Computed values

Crystal  System  Theory  Remark  Result
Ga vacancy near the interface of SiO2 on the polar faces of GaN  3.3 Å into GaN from interface 1, Ga-face GaN (0001) / SiO2, 4-fold N coordination  HSE06 hybrid DFT  one site in one model; a metastable level; the defect moves or rebonds away from this site; this method missed its lab check  Fermi level position above the GaN VBM where the stable charge state changes between +3 and 0 0.81 eV
an N vacancy near the interface of Si3N4 on the polar faces of GaN  1.4 Å into the GaN from interface 1, the Ga face, (0001), of GaN against Si3N4  TASK  one site in one model; one charge is only metastable; the same calculation in HSE06 missed its lab check  Fermi level position above the GaN VBM where the stable charge state changes between +3 and +1 -0.08 eV; Fermi level position above the GaN VBM where the stable charge state changes between +2 and +1 -0.20 eV
V_N–F complex near the pseudomorphic Al0.25Ga0.75N/GaN(0001) interface  1.0 Å into the Al0.25Ga0.75N from interface 1, the Ga face, (0001), of GaN against Al0.25Ga0.75N  r2SCAN meta-GGA  one site in one model; a metastable level in HSE06; the same calculation in HSE06 missed its lab check  Fermi level position above the GaN VBM where the stable charge state changes between +2 and +1 2.35 eV; Fermi level position above the GaN VBM where the stable charge state changes between +1 and 0 1.97 eV
C on Ga's site with added H near the interface of Al2O3 on GaN(0001)  1.3 Å into the GaN from interface 1, the Ga face, (0001), of GaN against Al2O3  HISS  one site in one model; one charge is only metastable; the same calculation in HSE06 missed its lab check  Fermi level position above the GaN VBM where the stable charge state changes between 0 and -1 4.08 eV
oxygen vacancy (V_O) in the vicinity of the Al2SiO5/GaN(0001) interface  d = 3.3 Å into a-Al2SiO5 from interface 2 (GaN N face (000-1) / Al2SiO5), site bonded to 1×Al + 1×Si  HISS  one site in one model; a nearby site is lower; a lower state of another sort isn't counted; includes a wider rearrangement of the stack; a lower structure may be missing; the same calculation in HSE06 missed its lab check  Fermi level position above the GaN VBM where the stable charge state changes between +2 and 0 3.11 eV
interstitial H atom near the interface of HfO2 with GaN(0001)  GaN side of interface 1 ((0001) Ga face, adjoining HfO2), distance 2.5 Å, bonded neighbors 1 N for charge +1 and 3 Ga for charge -1  TASK  one site in one model; one charge is only metastable; the same calculation in HSE06 missed its lab check  Fermi level position above the GaN VBM where the stable charge state changes between +1 and 0 3.46 eV